DFT results

At the HSE06 on r2SCAN+rVV10 geometries level, the 180° polarization domain wall on the (010) plane of orthorhombic ZrO2 (space group No. 29, Pca2_1) (tetragonal pattern retained, half-cell shift of the polar layers, ε_a = 0% and ε_b = -1.5% normal to the polar axis) (remark: not checked against measurements) shows a wall energy of 272.7 mJ/m² and a barrier for the whole wall to move one step (with oxygen staying in its cation tetrahedron) of 60.6 mJ/m².
At the GGA-PBEsol level, the 180° polarization domain wall on the (010) plane of orthorhombic HfO2 (space group No. 29, Pca2_1) (+1% biaxial strain across the polar axis, wall with polar layers in register and the tetragonal pattern reversed (locally Pbca)) (remark: not checked against measurements) shows a wall energy of -11.7 mJ/m², a barrier for the whole wall to move one step (with oxygen staying in its cation tetrahedron) of 595.2 mJ/m² and a change in polarization across the wall (with oxygen staying in its cation tetrahedron) of 102.0 μC/cm².
According to HSE06 on r2SCAN+rVV10 geometries, the 180° polarization domain wall on the (100) plane of orthorhombic Hf0.5Zr0.5O2 (space group No. 29, Pca2_1) (with the tetragonal pattern reversed and the polar layers in register, cations ordered in planes that alternate along c, at -2% biaxial strain across the polar axis) (remark: not checked against measurements) has a wall energy of 206 mJ/m² and a barrier for the whole wall to move one step (with oxygen crossing the cation plane) of 46.1 mJ/m².
At the r2SCAN+rVV10 level, the 180° domain wall parallel to (21-30) in Ga0.750Sc0.250N (wurtzite, P6_3mc) (IDB*, kink density 1 per 2.5 cells, wall displacement via kink migration, single random-alloy realization, 216 sites) (remark: not checked against measurements) shows a wall energy of 287 mJ/m².
According to GGA-PBEsol, the 180° domain wall parallel to (10-10) in AlN (wurtzite, P6_3mc) (zigzag-type domain wall, IDB* configuration, strained biaxially by +2% transverse to the polar axis) (remark: not checked against measurements) has a wall energy of 226.5 mJ/m², a barrier for the whole wall to move one step of 390.2 mJ/m² and a change in polarization across the wall of 247.8 μC/cm².
According to LDA on r2SCAN+rVV10 geometries, the 180° domain wall parallel to (10-10) in ZnO (wurtzite, P6_3mc) (zigzag-type domain wall, IDB* configuration, strained biaxially by +1% transverse to the polar axis) (remark: not checked against measurements) has a wall energy of 176.1 mJ/m² and a barrier for the whole wall to move one step of 222.2 mJ/m².
According to LDA on r2SCAN+rVV10 geometries, the 180° domain wall parallel to (10-10) in SiC (wurtzite, P6_3mc) (zigzag-type domain wall, IDB* configuration, strained biaxially by +2% transverse to the polar axis) (remark: not checked against measurements) has a wall energy of 444.7 mJ/m² and a barrier for the whole wall to move one step of 869.1 mJ/m².
According to r2SCAN on r2SCAN+rVV10 geometries, the 180° domain wall parallel to (11-20) in Al0.583Y0.417N (wurtzite, P6_3mc) (armchair domain wall, single random-alloy snapshot (240 sites)) (remark: not checked against measurements) has a wall energy of 152 mJ/m² and a mean barrier for the wall to move one step, held flat of 170 mJ/m².
According to r2SCAN+rVV10, the 180° domain wall parallel to (11-20) in GaN (wurtzite, P6_3mc) (armchair inversion domain boundary, +2% biaxial strain perpendicular to the c axis) (remark: not checked against measurements) has a wall energy of 351.1 mJ/m², a barrier for the whole wall to move one step of 274.4 mJ/m², a field that removes the barrier for the whole wall to move at 0 K of 24 MV/cm and a change in polarization across the wall of 253.5 μC/cm².
At the GGA-PBEsol level, the 180° domain wall parallel to (10-10) in InN (wurtzite, P6_3mc) (zigzag-type domain wall, IDB* configuration, strained biaxially by +4% transverse to the polar axis) (remark: not checked against measurements; one structure has almost no gap) shows a wall energy of 157.2 mJ/m² and a barrier for the whole wall to move one step of 213.3 mJ/m².
According to r²SCAN, the 180° domain wall on (10-10) in wurtzite BeO (the zigzag inversion boundary IDB*, at -2% biaxial strain across the polar axis) (remark: not checked against measurements) has a wall energy of 233.9 mJ/m², a barrier for the whole wall to move one step of 572.2 mJ/m² and a change in polarization across the wall of 260.1 μC/cm².
According to PBEsol on r2SCAN+rVV10 geometries, the 180° domain wall parallel to (10-10) in Al0.870B0.130N (wurtzite, P6_3mc) (zigzag inversion domain wall IDB*, one random distribution of the alloying elements, 216 sites in the model) (remark: not checked against measurements) has a wall energy of 241 mJ/m² and a mean barrier for the wall to move one step, held flat of 464 mJ/m².
At the LDA on r2SCAN+rVV10 geometries level, the 180° domain wall on (11-20) in wurtzite MgTe (the armchair inversion boundary) (remark: not checked against measurements) shows a wall energy of 84.5 mJ/m² and a barrier for the whole wall to move one step of 83.6 mJ/m².
According to GGA-PBEsol, the 180° domain wall on (11-20) in wurtzite GaP (the armchair inversion boundary) (remark: not checked against measurements) has a wall energy of 279.1 mJ/m², a barrier for the whole wall to move one step of 283.5 mJ/m² and a change in polarization across the wall of 189.0 μC/cm².
According to HSE06 on r2SCAN+rVV10 geometries, the 180° domain wall parallel to (10-10) in ZnS (wurtzite, P6_3mc) (zigzag-type domain wall, IDB* configuration, strained biaxially by +2% transverse to the polar axis) (remark: not checked against measurements) has a wall energy of 115.5 mJ/m² and a barrier for the whole wall to move one step of 207.0 mJ/m².
According to PBEsol on r2SCAN+rVV10 geometries, the 180° polarization domain wall on the (010) plane of orthorhombic Hf0.964La0.018Ta0.018O2 (space group No. 29, Pca2_1) (tetragonal mode changing sign across the wall, no offset between polar layers, locally Pbca, one random occupation of a 168-site cell) (remark: not checked against measurements) has a wall energy of -23 mJ/m².
At the PBEsol on r2SCAN+rVV10 geometries level, the 180° polarization domain wall on the (010) plane of orthorhombic Hf0.986Si0.014O2 (space group No. 29, Pca2_1) (tetragonal component conserved, polar layers matched across the boundary, one sample of random alloy disorder on 216 sites) (remark: not checked against measurements; the walls aren't all flat; a lower form on the path isn't counted) shows a wall energy of 320 mJ/m².
At the HSE06 on r2SCAN+rVV10 geometries level, the 180° domain wall on (010) in polar orthorhombic (Pca21) Hf0.625Zr0.375O2 (with the tetragonal pattern reversed and the polar layers in register, which is locally Pbca, one random arrangement of 168 sites) (remark: not checked against measurements) shows a wall energy of -7 mJ/m² and a mean barrier for the wall to move one step, held flat (with oxygen crossing the cation plane) of 276 mJ/m².
According to LDA on r2SCAN+rVV10 geometries, the 180° domain wall parallel to (10-10) in Al0.926Ca0.037Hf0.037N (wurtzite, P6_3mc) (zigzag inversion domain wall IDB*, one random distribution of the alloying elements, 216 sites in the model) (remark: not checked against measurements) has a wall energy of 220 mJ/m² and a mean barrier for the wall to move one step, held flat of 468 mJ/m².
At the LDA on r2SCAN+rVV10 geometries level, the 180° domain wall on (11-20) in R3c LiTaO3 (Y-wall, c-plane biaxial strain -2%) (remark: not checked against measurements) shows a wall energy of 76.4 mJ/m² and a barrier for the whole wall to move one step of 44.8 mJ/m².
At the r²SCAN level, the 180° domain wall on (21-30) in wurtzite BN (an IDB* with a kink every 2½ cells, whose step moves those kinks, at +4% biaxial strain across the polar axis) (remark: not checked against measurements) shows a wall energy of 757.4 mJ/m², a barrier for the whole wall to move one step of 610.4 mJ/m² and a change in polarization across the wall of 402.9 μC/cm².
At the r2SCAN on r2SCAN+rVV10 geometries level, the 180° domain wall parallel to (11-20) in Al0.667Yb0.333N (wurtzite, P6_3mc) (armchair domain wall, single random-alloy snapshot (240 sites)) (remark: not checked against measurements) shows a wall energy of 221 mJ/m².
At the HSE06 on r2SCAN+rVV10 geometries level, the 180° domain wall on (21-30) in wurtzite Al0.870Sc0.130N (an IDB* with a kink every 2½ cells, whose step moves those kinks, one random arrangement of 216 sites) (remark: not checked against measurements) shows a wall energy of 239 mJ/m².
According to LDA on r2SCAN+rVV10 geometries, the 180° domain wall parallel to (21-30) in CdS (wurtzite, P6_3mc) (kinked IDB*, kink spacing 2½ cells, migrating by kink motion) (remark: not checked against measurements) has a wall energy of 140.9 mJ/m² and a barrier for the whole wall to move one step of 73.3 mJ/m².
According to LDA on r2SCAN+rVV10 geometries, the 180° domain wall parallel to (21-30) in AgI (wurtzite, P6_3mc) (kinked IDB*, kink spacing 2½ cells, migrating by kink motion) (remark: not checked against measurements; a lower form on the path isn't counted) has a wall energy of -0.2 mJ/m².
At the LDA on r2SCAN+rVV10 geometries level, the 180° domain wall parallel to (11-20) in Al0.583Ga0.417N (wurtzite, P6_3mc) (armchair domain wall, single random-alloy snapshot (240 sites)) (remark: not checked against measurements) shows a wall energy of 347 mJ/m² and a mean barrier for the wall to move one step, held flat of 317 mJ/m².
According to HSE06 on r2SCAN+rVV10 geometries, the 180° domain wall parallel to (11-20) in Al0.833Sc0.083Y0.083N (wurtzite, P6_3mc) (armchair domain wall, single random-alloy snapshot (240 sites)) (remark: not checked against measurements) has a wall energy of 237 mJ/m² and a mean barrier for the wall to move one step, held flat of 233 mJ/m².